Simulation summary

Formula & Symmetry & Method & ε′(633 nm) & Imaginary relative permittivity (2nk) at 633 nm \\
\hline
C15 Al2Tb & - & r2SCAN & 4.4 & 37 \\
orthorhombic AgCu3 & Imma, orthorhombic & r2SCAN & -10 & 6.4 \\
tetragonal Ga4Ir3MgY2 & P-4m2, tetragonal & r2SCAN & -5.2 & 16 \\
triclinic Al3Zn2Ag3 & P-1, triclinic & r2SCAN & -24 & 19 \\
tetragonal In8RhLa2 & P4/mmm, tetragonal & r2SCAN & -10 & 27 \\
Sr2Pt2GaSn3 & Cm & r2SCAN & 1.3 & 14 \\
orthorhombic Al2GaIr2NiHf3 & Amm2, orthorhombic & r2SCAN & 3.4 & 24 \\
ZrNbTe3 & C2/m & r2SCAN+rVV10 & 13 & 15 \\
Ca2AgZn4Ge3 & P-4m2 & r2SCAN & 5.6 & 17 \\
tetragonal Ga4ZnAu3Ca2 & P-4m2, tetragonal & r2SCAN & -7.7 & 19 \\
CaLaY2In4 & R-3m & r2SCAN & -3.3 & 26 \\
Sc6AsS5 & C2/m & r2SCAN & -2.8 & 2.2 \\
tetragonal AlGaLa2 & P4/mmm, tetragonal & r2SCAN & -3.7 & 21 \\
orthorhombic Al2ZnY & Cmcm, orthorhombic & r2SCAN & 1.9 & 23 \\
orthorhombic WNbB & Cmcm, orthorhombic & r2SCAN & 5.4 & 25 \\
tetragonal AlRh9V2 & P4/mmm, tetragonal & r2SCAN & -17 & 61 \\
tetragonal Y4P3S & I4/mmm, tetragonal & r2SCAN & 7.9 & 4.8 \\
orthorhombic VNbB4 & Immm, orthorhombic & r2SCAN & -14 & 18 \\
orthorhombic Ta3O2 & Aem2, orthorhombic & r2SCAN & 11 & 23 \\
tetragonal Ga6AgY & P4/mmm, tetragonal & r2SCAN & -2.3 & 27 \\
orthorhombic Sn2InCuBa & Imm2, orthorhombic & r2SCAN & -0.30 & 25 \\
orthorhombic Pt5Sc & Cmmm, orthorhombic & r2SCAN & -1.9 & 26 \\
monoclinic Sn4AsTe2Se & P2/m, monoclinic & r2SCAN+rVV10 & -18 & 51 \\
tetragonal ZnPt3La2Ge4 & P-4m2, tetragonal & r2SCAN & 2.2 & 12 \\